First-principles data

HSE06 gives Nb4Mo2C3 in #156 (remark: doubtful: it includes the strain energy of another functional's geometry) a heat of formation of -0.49 eV/atom.
r2SCAN gives Cu2In3Au2 in #12 a heat of formation of -0.06 eV/atom.
rev-vdW-DF2 predicts that SnTiSe3Te in Cm has a heat of formation of -0.62 eV/atom.
PBEsol gives Pt7GeSi6 in #123 a heat of formation of -0.30 eV/atom.
r²SCAN+SOC gives Hf3VMoC5 in #8 (remark: doubtful: it includes the strain energy of another functional's geometry) a heat of formation of -0.72 eV/atom.
LDA gives Sc4Co3 in #166 (remark: doubtful: it includes the strain energy of another functional's geometry) a heat of formation of -0.31 eV/atom.
r²SCAN+D3(BJ) predicts that Hf2TeSH2Br2 in #6 has a heat of formation of -1.30 eV/atom.
HSE06 predicts that Hf3TiPd12 in #164 has a heat of formation of -0.97 eV/atom.